Experimentally, Co (Fm-3m) has a saturation moment per atom of 1.7 μB (fcc, bulk phase value). LDA gives Co (Fm-3m) a magnetic moment of 1.55 μB/atom. PET-MAD-S 1.6 (machine-learned potential) gives HfZr2S6 (P-3m1) (-3.6% biaxial strain in the (10-10) plane) an energy relative to the unstrained cell of 24.30 meV/atom and a mean in-plane stress, positive in tension of -5.645 GPa. PBE predicts that tetragonal Lu2NiAlO6 (P4/mmm, #123) (at a pressure of 4.5 GPa) has a volume of 9.9 Å³/atom. PW91 predicts that tetragonal In2CuO4 (I4/mmm, #139) has a density of states within about 0.2 eV of the Fermi level of 0.105 states/eV per atom.